Task: estimate the r2SCAN result for an In atom (bonded to 4 O and 1 H; to 5 O without the defect; 1.99 Å from the defect) at an O vacancy holding one H (charge +1; as H on metal; the missing O was bonded to 2 In and 1 Ga; nearest metals Ga at 1.9 Å, In at 2.1 Å, In at 2.5 Å, Ga at 3.3 Å and In at 3.7 Å) in low-density a-InGaZnO4 (ρ = 4.75 g/cm³) (remark: such values missed their lab check, which had only other elements; a learned potential made the glass).
Answer: C_Q(¹¹⁵In) 296 MHz and η_Q 0.74

Task: estimate the r2SCAN result for an In atom (bonded to 6 O; to 5 O without the defect; 2.80 Å from the defect) at interstitial H (charge -1; as a hydroxyl; nearest metals Zn at 2.7 Å, In at 2.7 Å, In at 2.8 Å, Zn at 2.8 Å and In at 3.0 Å) in amorphous In-Zn-O with In:Zn = 1:1 (remark: such values missed their lab check, which had only other elements; a learned potential made the glass; it may ionize in a larger cell; metals trap two of the electrons, and in HSE06 such forms are almost never as stable as charge +1; includes a lasting rearrangement of the glass).
Answer: C_Q(¹¹⁵In) 230 MHz and η_Q 0.30

Q: What does r2SCAN give for an In atom (bonded to 4 O and 1 H; to 5 O without the defect; 1.87 Å from the defect) at an O vacancy holding two H (charge 0; as two H on metals; the missing O was bonded to 3 In; nearest metals In at 2.0 Å, In at 2.2 Å, In at 2.5 Å, Zn at 2.6 Å and In at 3.6 Å) in amorphous 3:1:1 indium-gallium-zinc oxide (remark: such values missed their lab check, which had only other elements; a learned potential made the glass)?
A: The C_Q(¹¹⁵In) is 188 MHz and the η_Q is 0.30.

Task: estimate the HSE06 on r2SCAN geometries result for an In atom (bonded to 6 O; 3.40 Å from the defect) at interstitial H (charge -1; as a hydroxyl; nearest metals Zn at 2.4 Å, Zn at 2.5 Å, In at 2.6 Å, In at 2.8 Å and In at 3.0 Å) in amorphous 2:1:1 indium-gallium-zinc oxide (remark: such values missed their lab check, which had only other elements; a learned potential made the glass; metals trap two of the electrons, and in HSE06 such forms are almost never as stable as charge +1).
Answer: C_Q(¹¹⁵In) -162 MHz